low-density amorphous structure of InGaZnO4 at 5.53 grams per cubic centimetre, O atom (bonded to 1 In and 2 Zn; 3.31 Å from the defect) at an O vacancy (charge +2; the missing O was bonded to 2 Ga and 2 Zn; nearest metals Zn at 2.1 Å, Ga at 2.3 Å, Ga at 2.4 Å, Zn at 2.4 Å and Ga at 2.9 Å) | r2SCAN meta-GGA (remark: not checked against measurements; a learned potential made the glass; without the cell's charged background, about 0.2 eV higher per unit of positive charge; with the core hole its sign may differ) | O 1s XPS binding energy shift (initial-state approximation) referenced to the mean of all O sites in the defect-free film -0.23 eV | O 1s binding energy shift without final-state effects, relative to the same atom in the absence of the defect 0.90 eV
a-HfO2 on a-InGaZnO4, In atom (bonded to 5 O at 2.06 to 2.24 Å; 2.6 Å from the defect's centre; 4.1 Å into the amorphous InGaZnO4 from the interface) at an O vacancy (charge +2; 6.5 Å into the amorphous InGaZnO4 from the interface) in a stack | PBEsol ΔSCF on HSE06 geometries (remark: atoms' shifts narrowly missed their lab check; one small model of the interface) | ΔBE(In 3d) vs. the interior mean of defect-free amorphous InGaZnO4 0.56 eV | In 3d ΔBE (initial-state part, ref. mean BE inside a-InGaZnO4 without the defect) 0.57 eV | total minus initial-state In 3d BE shift, both measured from the mean line inside the amorphous InGaZnO4 with the defect absent -0.01 eV
Al [Fm-3m], He migration by the interstitial mechanism, path: the lowest for long-range travel | RPBE | migration barrier Em 0.11 eV
β-Si3N4(0001) substrate with 6.0 OH sites/nm² and 6.0 NH sites/nm², ordered monolayer of the aminosilane C16H37NSi (O-H* + R-SiMe2(NMe2) → O-SiMe2R* + HNMe2, R = dodecyl), 2 molecules per nm², 1 per cell | r²SCAN+rVV10 on rev-vdW-DF2 geometries (remark: this kind of calculation missed its lab check; such changes were mostly too negative) | ΔΦ (vacuum level shift, no band bending) -1.13 eV
carbon at the coincidence-lattice interface between the (110) face of Mo and the (001) face of TiN, one solute atom per 0.84 nm², matched at 12:10 surface cells, rotated by 26.2°, TiN strained by -1.9% and -4.1% | RPBE (remark: not checked against measurements; an idealized interface, with no sites tried inside the TiN) | solute trapping energy at the most stable trap site relative to an interstitial site in bulk Mo, negative if trapped -2.40 eV
Al3Zr [I4/mmm, tetragonal], Al lattice sites left vacant at random, D023 structure, 12.0 per 100 lattice sites, or 16% of the Al sites, atoms at rest, averaged over directions | LDA + Kubo-Greenwood on PBEsol geometries (remark: not checked against measurements; a cell changed shape, which a film might not allow; not fully relaxed) | residual resistivity ρ0 172 μΩ cm | specific residual resistivity of the defects ρ0/c 14 μΩ cm per % of sites
wz-Al0.75Sc0.25N with a cation-site B concentration of 8.33%, (0001) film at +1% biaxial strain, one quasi-random Al32Sc12B4N48 cell, uniform polarization reversal through the layered hexagonal structure | r2SCAN meta-GGA (remark: the same calculation in r2SCAN+rVV10 missed its lab check; real films switch at far lower fields) | intrinsic coercive field from the maximum slope of the switching path, forward 17.9 MV/cm | intrinsic coercive field from max. dE/dP along the path, backward switching 20.6 MV/cm
bare NiAl(110) surface, surface Al atom (bonded to 6 Ni and 2 Al, and to N of the adsorbate; 0.4 Å above the adsorbate-free surface's top heavy atom; one of 2 alike) beside intact adsorbed Ti(NMe2)4, coverage 1.08 per nm² | r²SCAN ΔSCF on r²SCAN+rVV10 geometries (remark: its lab check passed, but had no case like this; its calibration, in a metal, may not carry over) | Al 2p3/2 XPS peak position on a Fermi-referenced binding-energy scale calibrated with one measured line 72.60 eV
2H-MoS2 [P63/mmc], Te on S's site | DD-RSH-CAM | single stable charge state of the dopant 0.00 e
the gas-phase dissociative electron attachment e⁻ + Sn(SiCl3)Cl3 → SnCl3 + SiCl3⁻ | B2GP-PLYP-D3(BJ)//ωB97X-D3(BJ) (remark: not checked against measurements) | reaction threshold energy from thermochemistry at 0 K -0.19 eV
H segregated at the Σ5 (310)[001] symmetric tilt grain boundary in fcc Ir, one solute atom per 0.94 nm² | DFT (PBEsol) (remark: the same calculation in r2SCAN missed its lab check) | solute trapping energy at the most stable trap site relative to an interstitial site in bulk Ir, negative if trapped -0.76 eV
gas-phase reaction YCp2I → YCp2 + I | PBE0-D3(BJ) (remark: not checked against measurements) | reaction enthalpy for bond cleavage at 298 K 398.3 kJ/mol | entropy change of the reaction at 298 K and 1 bar 133 J/(mol K)
decomposition of surface-bound CH3NC(CH3)N to surface-bound CH3C(N)NCH2 and hydrogen adatom on Cu(111) | RPBE//rev-vdW-DF2 (remark: not checked against measurements) | reaction energy for separately adsorbed reactants and products 0.90 eV
the reaction BHOH* → BOH* + H* on Mo(111) | optB88-vdW//rev-vdW-DF2 (remark: the same calculation in rev-vdW-DF2 missed its lab check) | activation barrier relative to the adsorbed reactant 0.27 eV
α-quartz SiO2(0001) with 9.7 geminal silanols per nm², etch step (*O)2Si(OH)2 + HI(g) → (*O)2SiI(OH) + H2O(g) (HI replacing OH), 1.44 nm² cell | ωB97M-V//r²SCAN+rVV10 (remark: not checked against measurements) | E_ads before reaction (negative = bound) -0.25 eV | ΔE_rxn (separated reactants → separated products) 0.73 eV | energy of reaction from the isolated reactants to the adsorbed products, without desorption 0.28 eV | energy change on desorption of the gaseous product 0.45 eV
P-doped 3C-SiC (F-43m) with 3.12% of the C sites substituted (1.5×10²¹ cm⁻³), periodic array of neutral dopants, at the undoped r2SCAN lattice | r2SCAN meta-GGA (remark: not checked against measurements) | spin-orbit-induced change in the band-filling energy EF − Ec of the undoped host at equivalent rigid-band electron doping 0.000 eV
CO adlayer on Si-terminated MnP-type RhSi(011) (b < a < c), 1.58 nm² cell | r²SCAN+rVV10//rev-vdW-DF2 (remark: not checked against measurements) | average adsorption energy per adsorbate at a coverage of 0.6 nm⁻² (negative if bound) -1.32 eV | average adsorption energy per adsorbate at a coverage of 2.5 nm⁻² (negative if bound) -1.32 eV | average adsorption energy per adsorbate at a coverage of 5.1 nm⁻² (negative if bound) -1.33 eV | average adsorption energy per adsorbate at a coverage of 10.1 nm⁻² (negative if bound) -1.04 eV | average adsorption energy per adsorbate at a coverage of 10.7 nm⁻² (negative if bound) -0.97 eV | average adsorption energy per adsorbate at a coverage of 11.4 nm⁻² (negative if bound) -0.90 eV
gas-phase dissociation InMeF(dmp) → InMe(dmp) + F, dmp: 3-dimethylaminopropyl | B2GP-PLYP-D3(BJ)//ωB97X-D3(BJ) (remark: not checked against measurements) | BDE(0 K) 5.45 eV
amorphous Si4O5N2, one Ar atom, at one cell's bottleneck, in a ring of 8 Si, 4 N and 4 O atoms, centred 1.83 Å from the nearest atom of the undisturbed glass, closest contact Ar to O 2.45 Å | transition-state theory on r²SCAN+rVV10 (remark: not checked against measurements; a learned potential made the glass; uncertain by an order of magnitude or more; a real film may be far more permeable) | log10 of that cell's dilute-gas permeability in mol/(m s Pa) at 25 °C -65.1 | log10 of that cell's dilute-gas permeability in mol/(m s Pa) at 200 °C -46.4 | log10 of that cell's dilute-gas permeability in mol/(m s Pa) at 400 °C -36.8 | log10 of that cell's dilute-gas permeability in mol/(m s Pa) at 900 °C -27.2
gas-phase reaction PdCl2(tmeda) → PdCl(tmeda) + Cl, tmeda: tetramethylethylenediamine | a collision-limit estimate on ωB97M(2)//PBE0-D3(BJ) (remark: not checked against measurements) | log10 of an upper bound on the high-pressure rate constant in s⁻¹ at 200 °C -19.1 | log10 of an upper bound on the high-pressure rate constant in s⁻¹ at 300 °C -12.6 | log10 of an upper bound on the high-pressure rate constant in s⁻¹ at 400 °C -8.1
polar o-Hf0.5Zr0.5O2 with 3.12% of the cations replaced by Ca and 1.56% of the O sites left vacant as compensation, clamped to the polar phase's (111) plane at -2% biaxial strain, in its own lowest orientation, one quasi-random Zr16Hf15CaO63 cell | r²SCAN+rVV10 | effective coordination number of Ca 6.0 | average length of bonds to Ca 2.282 Å | effective coordination number of Hf 6.7 | average length of bonds to Hf 2.115 Å | effective coordination number of Zr 6.7 | average length of bonds to Zr 2.130 Å
otherwise H-covered Ge(001)-2×1, with its top layer of Si, band of the bend of SiH bonded to two Ge (mixed with the bend of H bonded to two Si; the lower in wavenumber of 2 such; one mode per cell) at the reacting site after the step Cl* + H* → HCl(g) (with both atoms from the first of two neighbouring top atoms that aren't dimerised (SiH-Cl and SiH-H); each site atom also has an outer H), 2.6 nm² cell | r²SCAN+rVV10 (remark: the product may have lower forms) | harmonic wavenumber 397 cm-1 | harmonic wavenumber after deuteration (H → D) 285 cm-1
gas-phase reaction Sc(Me-amd)Cp2 → ScHCp2 + CH3NC(CH3)NCH2, Me-amd: N,N'-dimethylacetamidinate | optB88-vdW//PBE0-D3(BJ) (remark: not checked against measurements) | reaction enthalpy at 298 K 322.2 kJ/mol
non-crystalline In–Ga–Zn oxide with [In]:[Ga]:[Zn] = 3:1:1, Ga atom (bonded to 4 O; 2.35 Å from the defect) at an O vacancy holding two H (charge +2; as one H on metal and a hydroxyl; the missing O was bonded to 3 In and 1 Ga; nearest metals Ga at 1.7 Å, In at 2.3 Å, In at 2.6 Å, In at 2.9 Å and In at 3.3 Å) | HSE06 on r²SCAN geometries (remark: such values missed their lab check; a learned potential made the glass) | ⁷¹Ga quadrupole coupling constant (C_Q) 20.2 MHz
a-TiO2 slab with 4.1 surface OH per nm², reaction [C6H5N]H* + Hf(NMe2)4 → [C6H5N]Hf(NMe2)3* + HNMe2 (Hf(NMe2)4 = tetrakis(dimethylamido)hafnium) at a full inhibitor layer of aniline (bound by aniline + OH* → C6H6N* + H2O; 2.7 per nm²), 1.46 nm² cell | HSE06-D3(BJ)//r²SCAN+rVV10 (remark: not checked against measurements; one patch of a glass that a learned potential made) | ΔE‡ relative to the separated reactants -0.49 eV | reaction barrier from the adsorbed state 1.79 eV | final-state energy with products adsorbed, relative to reactants at infinite separation -1.57 eV | ΔE_rxn (separated reactants → separated products) -1.01 eV
Cu2O(100) with a bridging OH density of 5.6 nm⁻², as a model of the native oxide on Cu, reaction [C2H3O2]* + MoCl5 → Cl* + [C2H3O2]MoCl4* at a full inhibitor layer of acetic acid (bound by AcOH + OH* → C2H3O2* + H2O; 5.6 per nm²), 1.43 nm² cell | rev-vdW-DF2//r²SCAN+rVV10 (remark: not checked against measurements; its electronic state is in doubt; the top may be a constrained point on the way into the layer) | ΔE‡ relative to the separated reactants -0.12 eV
gas-phase reaction AlEt3(AsH3) → AlEt3 + AsH3 | a collision-limit estimate on ωB97M-V//PBE0-D3(BJ) (remark: not checked against measurements; at the collision or kT/h limit) | log10 of an upper bound on the high-pressure rate constant in s⁻¹ at 200 °C 13.0
Ti adatom on freestanding perfect graphene, biaxially stretched by 6% | RPBE on r²SCAN+rVV10 geometries (remark: not checked against measurements) | penetration barrier through the sheet from the landing site 4.56 eV
In4AsP3 [P-43m], Sn on P's site, an ordered alloy | DD-RSH-CAM (remark: this method missed its lab check on levels) | zero-phonon line for electron capture in charge state 0 0.64 eV
amorphous In-Zn oxide (In:Zn = 1:2), In atom (neighbours O at 2.03, 2.08, 2.13 and 2.14 Å; nearest metal Zn at 2.94 Å; 2.15 Å from the defect) at an O vacancy (charge +2; the missing O was bonded to 4 In; nearest metals In at 2.1 Å, In at 2.2 Å, In at 2.4 Å, In at 2.8 Å and Zn at 3.0 Å) | r2SCAN meta-GGA (remark: not checked against measurements; a learned potential made the glass; includes a lasting rearrangement of the glass; without the cell's charged background, about 0.2 eV higher per unit of positive charge; with the core hole its sign may differ) | In 1s XPS binding energy shift (initial-state approximation) referenced to the mean of all In sites in the defect-free film 0.63 eV | In 1s binding energy shift without final-state effects, relative to the same atom in the absence of the defect 0.49 eV
V2IrB2 [Pnnm, orthorhombic], r2SCAN structure, axes c < a < b | LAK + Boltzmann transport with a constant mean free path (remark: the same calculation in r2SCAN missed its lab check; so anisotropic that a polycrystal's value can lie far from the mean) | single-band carrier concentration at 295 K from the absolute value of the mean RH 8.80 ×10²² cm⁻³ | Hall mobility at 295 K divided by the mean free path in nm 0.525 cm²/(V s)
OSG (SiCOH) with one methyl group per Si atom (modeled as Si22C22O33H66), reaction Si-O + HBr → Si-Br + H-O of one molecule with one Si-O bond, at one 1.65 Å bond picked for a low product, with the attacked Si bonded to 3 O and 1 C, and the leaving O to 2 Si at an angle of 128° to the bond | r²SCAN+rVV10 (remark: the glass is a bond-switching model) | ZPE correction to the energy of the reactant complex (relative to the isolated molecule and pristine glass) 0.05 eV | ZPE(products) − ZPE(free reactant molecule) − ZPE(empty glass) 0.13 eV